Simulation summary

La$_{2}$PdZnAs$_{2}$O$_{2}$ in #115 | DFT (PBEsol) | elastic constant C33: 88.73 GPa | elastic constant C44: 35.71 GPa | Poisson's ratio (Hill average): 0.317 | longitudinal speed of sound in a polycrystal: 4.253 km/s | transverse speed of sound in a polycrystal: 2.204 km/s | elastic Debye temperature: 279.8 K
Hf$_{2}$PS$_{2}$ in #166 | rVV10 | elastic constant C33: 61.79 GPa | elastic constant C44: 15.25 GPa | Poisson's ratio (Hill average): 0.256
Pb2GeSn in R-3m | DFT (PBEsol) | elastic constant C33: 64.20 GPa | elastic constant C44: 13.93 GPa | Poisson's ratio (Hill average): 0.317 | longitudinal speed of sound in a polycrystal: 2.827 km/s | transverse speed of sound in a polycrystal: 1.464 km/s | elastic Debye temperature: 149.3 K
BaSr$_{2}$Cd in #139 | HISS | elastic constant C33: 22.39 GPa | elastic constant C44: 10.14 GPa | Poisson's ratio (Hill average): 0.224 | longitudinal speed of sound in a polycrystal: 2.725 km/s | transverse speed of sound in a polycrystal: 1.625 km/s | elastic Debye temperature: 147.1 K
HfTaSe$_{2}$Te$_{2}$ in #164 | rVV10 | elastic constant C33: 46.81 GPa | elastic constant C44: 13.68 GPa | Poisson's ratio (Hill average): 0.232
Ti$_{2}$CuPtGa$_{2}$ in #187 | DFT (PBEsol) | elastic constant C33: 212.5 GPa | elastic constant C44: 53.45 GPa | Drude plasma energy (mean over directions): 4.523 eV | Drude plasma energy (in the basal plane): 2.924 eV | Drude plasma energy (along c): 6.654 eV | resistivity times mean free path, ρλ (mean over directions): 9.322 10⁻¹⁶ Ω m²
Sc2Ni2Te in P-6m2 | DFT (PBEsol) | elastic constant C33: 136.1 GPa | elastic constant C44: 2.06 GPa | Poisson's ratio (Hill average): 0.459
CaPtSn$_{2}$Si in #107 | r2SCAN meta-GGA | elastic constant C33: 123.7 GPa | elastic constant C44: 31.04 GPa | Poisson's ratio (Hill average): 0.348 | longitudinal speed of sound in a polycrystal: 4.011 km/s | transverse speed of sound in a polycrystal: 1.938 km/s | elastic Debye temperature: 229.4 K
HgInPTe in #160 | DFT (PBEsol) | elastic constant C33: 98.21 GPa | elastic constant C44: 15.59 GPa | Poisson's ratio (Hill average): 0.337 | longitudinal speed of sound in a polycrystal: 3.431 km/s | transverse speed of sound in a polycrystal: 1.701 km/s | elastic Debye temperature: 182.6 K
Hf$_{2}$ZrInC in #123 | DFT (PBEsol) | elastic constant C33: 278.1 GPa | elastic constant C44: 66.07 GPa | Drude plasma energy (mean over directions): 3.329 eV | Drude plasma energy (in the basal plane): 3.234 eV | Drude plasma energy (along c): 3.510 eV | resistivity times mean free path, ρλ (mean over directions): 18.15 10⁻¹⁶ Ω m²
CdSiAs2 in P-4m2 | DFT (PBEsol) | elastic constant C33: 104.7 GPa | elastic constant C44: 35.54 GPa | Poisson's ratio (Hill average): 0.329 | longitudinal speed of sound in a polycrystal: 4.432 km/s | transverse speed of sound in a polycrystal: 2.237 km/s | elastic Debye temperature: 259.3 K
WVSi$_{2}$C$_{4}$ in #156 | DFT (PBEsol) | elastic constant C33: 481.1 GPa | elastic constant C44: 60.83 GPa | Poisson's ratio (Hill average): 0.307 | longitudinal speed of sound in a polycrystal: 7.575 km/s | transverse speed of sound in a polycrystal: 3.999 km/s | elastic Debye temperature: 596.5 K
Ir$_{4}$NbV$_{3}$ in #139 | DFT (PBEsol) | elastic constant C33: 441.4 GPa | elastic constant C44: 161.2 GPa | Poisson's ratio (Hill average): 0.310 | longitudinal speed of sound in a polycrystal: 5.559 km/s | transverse speed of sound in a polycrystal: 2.918 km/s | elastic Debye temperature: 403.0 K
BaMnWO6 in P312 | DFT (PBEsol) | elastic constant C33: 115.8 GPa | elastic constant C44: 33.93 GPa | largest spin moment on one atom: 2.522 μB | Poisson's ratio (Hill average): 0.323 | longitudinal speed of sound in a polycrystal: 5.047 km/s | transverse speed of sound in a polycrystal: 2.581 km/s
Mg6Ag2Pd in P-3m1 | DFT (PBEsol) | elastic constant C33: 133.8 GPa | elastic constant C44: 21.38 GPa | Poisson's ratio (Hill average): 0.322 | longitudinal speed of sound in a polycrystal: 4.434 km/s | transverse speed of sound in a polycrystal: 2.271 km/s | elastic Debye temperature: 286.7 K
ScY$_{2}$Ga$_{2}$N$_{5}$ in #160 | DFT (PBEsol) | elastic constant C33: 274.9 GPa | elastic constant C44: 3.42 GPa | Poisson's ratio (Hill average): 0.419
PtSi$_{4}$C$_{4}$Sn in #156 | r2SCAN meta-GGA | elastic constant C33: 492.8 GPa | elastic constant C44: 25.37 GPa | Poisson's ratio (Hill average): 0.326
In$_{2}$CoNiSb$_{2}$ in #160 | DFT (PBEsol) | elastic constant C33: 152.8 GPa | elastic constant C44: 47.96 GPa | Poisson's ratio (Hill average): 0.314 | longitudinal speed of sound in a polycrystal: 4.338 km/s | transverse speed of sound in a polycrystal: 2.260 km/s | elastic Debye temperature: 280.6 K
Al2B2P3As in P3m1 | BEEF-vdW | elastic constant C33: 282.9 GPa | elastic constant C44: 45.17 GPa | Poisson's ratio (Hill average): 0.238 | Vickers hardness (empirical estimate): 9.261 GPa | longitudinal speed of sound in a polycrystal: 7.677 km/s | transverse speed of sound in a polycrystal: 4.504 km/s
CaCuRuGe2 in I-4m2 | HSE06 hybrid DFT | elastic constant C33: 151.9 GPa | elastic constant C44: 58.16 GPa | Poisson's ratio (Hill average): 0.285 | longitudinal speed of sound in a polycrystal: 4.995 km/s | transverse speed of sound in a polycrystal: 2.739 km/s | elastic Debye temperature: 349.3 K
Zr$_{2}$Se$_{3}$Te in #156 | rVV10 | elastic constant C33: 44.21 GPa | elastic constant C44: 11.45 GPa | Poisson's ratio (Hill average): 0.244
YHf2N3 in I4/mmm | HSE06 hybrid DFT | elastic constant C33: 539.3 GPa | elastic constant C44: 162.8 GPa | Poisson's ratio (Hill average): 0.205 | longitudinal speed of sound in a polycrystal: 6.623 km/s | transverse speed of sound in a polycrystal: 4.034 km/s | elastic Debye temperature: 573.4 K
Ni$_{2}$CuGa in #123 | HSE06 hybrid DFT | elastic constant C33: 225.3 GPa | elastic constant C44: 117.7 GPa | Poisson's ratio (Hill average): 0.300 | longitudinal speed of sound in a polycrystal: 5.543 km/s | transverse speed of sound in a polycrystal: 2.960 km/s | elastic Debye temperature: 436.5 K
Cs$_{3}$K$_{2}$AgSb$_{2}$ in #166 | DFT-LDA | elastic constant C33: 44.13 GPa | elastic constant C44: 6.13 GPa | Poisson's ratio (Hill average): 0.280 | longitudinal speed of sound in a polycrystal: 2.645 km/s | transverse speed of sound in a polycrystal: 1.463 km/s | elastic Debye temperature: 144.2 K